Formula & Symmetry & Functional & Result \\
\hline
Ba2SnO2Te2 & P21/m & DFT-r2SCAN & volumetric mass density 4.779 g/cc; mean nearest-neighbour (NN) spacing 2.383 Å; lattice parameter a 7.561 Å; lattice constant b 6.391 Å; average distance from the Te site to its first coordination shell 2.733 Å \\
CoPt3Ni2Ta3 & Imm2 & DFT-r2SCAN & volumetric mass density 15.73 g/cc; mean nearest-neighbour (NN) spacing 2.623 Å; lattice parameter a 2.758 Å; lattice constant b 4.526 Å; c lattice constant 22.07 Å; mean bond length between the Ta site and its 11 nearest neighbours 2.764 Å \\
In3B3P2Sb3As & P1 & DFT-r2SCAN & volumetric mass density 5.515 g/cc; mean nearest-neighbour (NN) spacing 2.295 Å; lattice parameter a 5.449 Å; lattice constant b 5.942 Å; c lattice constant 8.591 Å; mean bond length between the B site and its 4 nearest neighbours 2.249 Å \\
HgAlBr4 & P-1 & r2SCAN+D3(BJ) & volumetric mass density 4.865 g/cc; mean nearest-neighbour (NN) spacing 2.355 Å; lattice parameter a 6.671 Å; lattice constant b 6.747 Å; c lattice constant 9.796 Å; mean bond length between the Al site and its 4 nearest neighbours 2.312 Å \\
GeTa2C2Sn & I-4m2 & DFT-PBEsol & volumetric mass density 9.284 g/cc; mean nearest-neighbour (NN) spacing 2.166 Å; lattice parameter a 3.300 Å; c lattice constant 18.96 Å; mean bond length between the Ta site and its 2 nearest neighbours 2.027 Å \\
SrPdNiZn5 & Imm2 & DFT-r2SCAN & volumetric mass density 6.780 g/cc; mean nearest-neighbour (NN) spacing 2.522 Å; lattice parameter a 4.007 Å; lattice constant b 7.253 Å; c lattice constant 9.769 Å; average distance from the Zn site to its first coordination shell 2.655 Å \\
SrTaO3 & I4/mcm & DFT-r2SCAN & volumetric mass density 8.043 g/cc; mean nearest-neighbour (NN) spacing 2.162 Å; lattice parameter a 5.689 Å; c lattice constant 8.078 Å; mean bond length between the Ta site and its 6 nearest neighbours 2.019 Å \\
CrCu2 & I4/mmm & DFT-PBEsol & volumetric mass density 8.066 g/cc; mean nearest-neighbour (NN) spacing 2.511 Å; lattice parameter a 3.046 Å; c lattice constant 7.947 Å; mean bond length between the Cu site and its 10 nearest neighbours 2.549 Å \\